Computed values

r²SCAN predicts that sigma-5 (310)[001] symmetric tilt grain boundary in fcc Rh with Ag impurity (substitutional at a Rh site 0.6 Å from the GB plane, one solute per 0.91 nm²) (remark: this method missed its lab check) has a segregation energy relative to a substitutional site in bulk Rh (negative = favorable segregation) of -0.29 eV.